DFT (r2SCAN) gives a Sb_Al center in AlCuPt2 (P4/mmm) (site fraction 1/8) a lattice constant a of 3.969 Å, a lattice constant c of 3.561 Å, a mean distance from the doped site to its 12 nearest neighbours of 2.770 Å and a change in volume per atom of 1.972 %.
DFT (r2SCAN) gives AgClBr2 (C2/m) a lattice constant a of 7.349 Å, a lattice constant b of 4.089 Å, a lattice constant c of 7.435 Å, a density of 4.512 g/cm³, a mean distance to the nearest neighbour of 2.557 Å and a mean distance from Cl to its 2 nearest neighbours of 2.465 Å.